Calculated properties

isolated system of one neutral aluminum atom and one neutral niobium atom, most stable electronic state found, E = 0 for the dissociated atoms
functional: scalar-relativistic r2SCAN
remark: not checked against measurements
interaction energy at a separation of 0.5 Å: 1061.6 eV
interaction energy at a separation of 0.6 Å: 591.6 eV
interaction energy at a separation of 0.7 Å: 358.3 eV
interaction energy at a separation of 0.8 Å: 232.5 eV
interaction energy at a separation of 0.9 Å: 156.1 eV
interaction energy at a separation of 1 Å: 104.6 eV

a 2-atom Au cluster on α-cristobalite SiO2(101) with 4.9 single silanols per nm², lowest form found, unreacted with the surface
functional: DFT (PBEsol)
remark: the same calculation in r2SCAN+rVV10 missed its lab check
Eb = [n E_adatom/slab − E_cluster/slab − (n − 1) E_slab]/n: 1.46 eV
single-atom removal energy, referenced to an isolated adatom on the surface: 2.93 eV
energy per atom relative to the bulk metal: 1.82 eV
Eb = (E_slab + n E_atom − E_cluster/slab)/n: 1.91 eV

β-Ga₂O₃, Mn replacing Ga, charge 0, spin 2, on the Ga site with 6 O at a mean 2.00 Å, about C1 symmetry, nucleus: O with 2 Ga at 1.81 to 1.90 Å and 1 Mn at 2.07 Å, 2.07 Å from the atom with the most spin
functional: PBEsol on HSE06 geometries
a_iso(¹⁷O): -17.9 MHz
¹⁷O dipolar hyperfine coupling T (A∥ = a_iso + 2T): -2.29 MHz
N↑ − N↓ in the atom's Voronoi cell: 0.106 electrons

TiCl3 adsorbed on Al-terminated Al3Ti(110)
functional: RPBE//rev-vdW-DF2
remark: the same calculation in rev-vdW-DF2 missed its lab check on binding energies
adsorption free energy in the harmonic approximation at 200 °C and 10 Pa: -0.16 eV
adsorption free energy in the harmonic approximation at 300 °C and 10 Pa: 0.11 eV
adsorption free energy in the harmonic approximation at 400 °C and 10 Pa: 0.38 eV

H diffusion along the Σ9 (114)[1-10] symmetric tilt grain boundary in bcc Mo
functional: r2SCAN meta-GGA
remark: this method missed its lab check
energy difference between substitutional H and the most stable state of H there: 1.52 eV
interstitial H energy relative to the most stable H site there: 0.00 eV

Ru(EtCp)2 adsorbed on TiN(111), with a full layer of O in the places of the next N, coverage 0.68 per nm², intact
functional: vdW-DF2
remark: an idealized termination; a bond of the surface opens
min. d(Ru–Ti), adsorbate Ru to surface Ti: 2.86 Å

amorphous InGaZnO₄ (a-InGaZnO₄), O atom (bonded to 2 In and 1 Zn; 3.60 Å from the defect) at an O vacancy (charge +2; the missing O was bonded to 3 In and 1 Ga; nearest metals Ga at 2.2 Å, In at 2.2 Å, In at 2.3 Å, In at 2.6 Å and Ga at 3.4 Å)
functional: r2SCAN meta-GGA
remark: not checked against measurements; a learned potential made the glass; without the cell's charged background, about 0.2 eV higher per unit of positive charge; with the core hole its sign may differ
O 1s binding energy shift without final-state effects, relative to the O average in the defect-free film: -0.42 eV
O 1s binding energy shift in the initial-state approximation, relative to the same atom without the defect: -0.01 eV

monoclinic HfO₂ [No. 14], Te replacing O, at the O site with 3 Hf neighbors (average distance 2.08 Å), spin moment 0 μB in the +2 charge state and 1 μB in the +1 charge state
functional: HSE06 hybrid DFT
remark: it has rearranged away from the named sites; one charge is never the lowest (negative U); such values missed their lab check
FWHM at 0 K of the luminescence from electron capture by a centre of charge +2: 0.52 eV